DFT results

* MgSnO3 (magnesium metastannate) (No. 140): r2SCAN meta-GGA number of electrons in occupied 5s states per Sn atom 0.6, centroid of the occupied Sn 5s PDOS (E_VBM = 0) -6.76 eV, number of electrons in occupied 5p states per Sn atom 0.9, centroid of the occupied Sn 5p PDOS (E_VBM = 0) -4.06 eV, number of electrons in occupied 2p states per O atom 5.2, centroid of the occupied O 2p PDOS (E_VBM = 0) -2.22 eV
* K2(H3PO4)(SeO4) (No. 7): r2SCAN meta-GGA number of electrons in occupied 4p states per Se atom 1.4, centroid of the occupied Se 4p PDOS (E_VBM = 0) -4.80 eV, number of electrons in occupied 2p states per O atom 5.0, centroid of the occupied O 2p PDOS (E_VBM = 0) -2.34 eV